{"formula": "ordered TiTa0.5Nb0.5N2", "sg": "I4/mmm, no. 139", "xc": "r2SCAN+SOC", "density of states within about 0.2 eV of the Fermi energy [states/eV per atom]": 0.453}
{"formula": "SnSi5CGe5", "sg": "Pmm2, no. 25", "case": "V_Sn^0, 48-atom host supercell", "xc": "GFN1-xTB (tight binding)", "density of states within about 0.4 eV of the Fermi energy [states/eV per atom]": 0.216}
{"formula": "BaZrN2", "sg": "P4/nmm", "case": "(100) surface, 10.3 Å film", "xc": "LDA", "E_vac − E_VBM [eV]": 3.06}
{"formula": "ScAgSn", "sg": "P6_3mc, no. 186", "xc": "r²SCAN", "density of states within about 0.4 eV of the Fermi energy [states/eV per atom]": 0.280}
{"formula": "W4Mo5", "sg": "I4/mmm, no. 139", "xc": "r²SCAN", "cell length a [angstrom]": 9.471, "c lattice constant [angstrom]": 3.162}
{"formula": "Ca2Ag", "sg": "Pnma", "xc": "GGA-PBEsol", "bulk modulus K [GPa]": 26}
{"formula": "Ti5Se8", "sg": "C2/m, no. 12", "case": "Br_Se (site 3 of 3), substitution level 1/16", "xc": "r2SCAN+SOC", "density of states within about 0.4 eV of the Fermi energy [states/eV per atom]": 0.704}
{"formula": "Li4NbFe3O12", "sg": "P2, no. 3", "xc": "r2SCAN+rVV10", "remark": "not the ground state", "maximum local spin moment [μB]": 2.360}
{"formula": "Zn3V2O8", "sg": "R-3m, no. 166", "experimental value": "Zn3V2O8 (Cmce): bulk modulus 120 GPa (298 K, X-ray diffraction)", "xc": "GGA-PBEsol", "bulk modulus K [GPa]": 133}
{"formula": "ScBiS2", "sg": "C2/c, no. 15", "xc": "r²SCAN", "volume per atom [Å3/atom]": 24.8}
{"formula": "Fe2Co7Si3", "sg": "Immm, no. 71", "xc": "SevenNet-0 (machine-learned potential)", "volume per atom [Å3/atom]": 11.0}
{"formula": "SnMoS2Se2", "sg": "P1", "xc": "EV93", "density of states within about 0.4 eV of the Fermi energy [states/eV per atom]": 0.363}